{"formula": "GaAl2Se2S2", "sg": "P-3m1", "case": "(0001) surface", "xc": "band alignment in G0W0 (on r2SCAN's bands)", "IP (G0W0, most stable surface) [eV]": 8.58, "depth of the G0W0 quasiparticle conduction band edge below the vacuum level [eV]": 5.59}
{"formula": "NaAlSi2N4", "sg": "Pc", "case": "(010) surface", "xc": "band alignment in G0W0 (on r2SCAN's bands)", "IP (G0W0, most stable surface) [eV]": 6.00, "E_vac − E_CBM (G0W0, most stable face) [eV]": 0.46}
{"formula": "Ta2Ba4K3Cs3O12", "sg": "Cm, no. 8", "case": "(0 1 0)-oriented surface", "xc": "band alignment in G0W0 (on r2SCAN's bands)", "remark": "a learned potential puts a cut that couldn't be used 0.27 J/m² lower", "IP (G0W0, most stable surface) [eV]": 3.51, "depth of the G0W0 quasiparticle conduction band edge below the vacuum level [eV]": -1.10}
{"formula": "GaZn2Li4SbS8", "sg": "C2, no. 5", "case": "(1 0 0)-oriented surface", "xc": "band alignment in G0W0 (on r2SCAN's bands)", "IP (G0W0, most stable surface) [eV]": 7.85, "depth of the G0W0 quasiparticle conduction band edge below the vacuum level [eV]": 4.78}
{"formula": "Cs3Al2H3F6", "sg": "R-3c", "case": "(01-12) surface", "xc": "band alignment in G0W0 (on r2SCAN's bands)", "IP (G0W0, most stable surface) [eV]": 8.24, "E_vac − E_CBM (G0W0, most stable face) [eV]": -0.50}
{"formula": "Li4O(OH)2", "sg": "I4/mmm", "case": "(001) surface", "xc": "band alignment in G0W0 (on r2SCAN's bands)", "IP (G0W0, most stable surface) [eV]": 6.48, "depth of the G0W0 quasiparticle conduction band edge below the vacuum level [eV]": -1.00}
{"formula": "CaCs7Te5F23", "sg": "P-1, no. 2", "case": "(0 1 0)-oriented surface", "xc": "band alignment in G0W0 (on r2SCAN's bands)", "remark": "from the mean of two faces 1.4 eV apart; the crystal distorts in a learned potential", "IP (G0W0, most stable surface) [eV]": 5.95, "depth of the G0W0 quasiparticle conduction band edge below the vacuum level [eV]": 1.11}
{"formula": "ScSm2Ba3Li3O9", "sg": "C222_1, no. 20", "case": "(1 1 0)-oriented surface", "xc": "band alignment in G0W0 (on r2SCAN's bands)", "remark": "4f levels left out", "IP (G0W0, most stable surface) [eV]": 5.08, "depth of the G0W0 quasiparticle conduction band edge below the vacuum level [eV]": 0.03}